Computed values

## K5AuP2 (P63/mmc), Er on Au's site
r²SCAN+rVV10 with HSE06 band edges results
zero-phonon line energy E_ZPL for capture of a hole by the defect with charge 0: 0.76 eV
lattice relaxation energy for hole capture by the 0 charge state: 0.77 eV
average phonon energy for hole capture in charge state 0: 5 meV
lower bound on the Huang–Rhys factor S for hole capture in charge state 0: 146.6
classical barrier for nonradiative hole capture in charge state 0: 0.00 eV

## BaCu2F8 (C2, no. 5), (001) surface, top layer F, then F
r2SCAN results
Δz of surface F (positive away from the slab center): -0.29 Å

## Cd0.886Mg0.114Se (F-43m), random alloy
HSE06 results
theoretical band gap with SOC: 1.61 eV
theoretical bandgap bowing coefficient b: 0.34 eV

## dittmarite-type KNiPO4·H2O, (010) surface, top layer K, then O
r²SCAN+U results
sphere-integrated magnetisation of the outermost nickel atoms: 1.71 Bohr magnetons

## RhAsO4 (I41md), (101) surface, ending in O over RhO2, from the bulk band edges
HSE06 results
CBM depth below vacuum: 6.01 eV

## Ag2FeSnSe4 (Pmn21), (110) surface, ending in FeSe over Se
r²SCAN+rVV10 results
sphere-integrated magnetisation of the outermost iron atoms: 3.33 Bohr magnetons

## MgTe2O5 (Pbcn, no. 60), N at the O position (N(O)), crystallographic site 4c, frac. coords. [0, 0.44, 0.25]
r²SCAN with HSE06 band edges results
remark: further charges may be stable
(-1/0) acceptor level above the valence band: 0.57 eV
(-1/0) acceptor level below the conduction band: 2.80 eV

## Ca3SiO (Imma, no. 74), La at the Ca position (La(Ca)), 4e (0, 0.25, 0.04)
r²SCAN with HSE06 band edges results
(0/+1) donor level above the valence band: 0.59 eV
(0/+1) donor level below the conduction band: 0.00 eV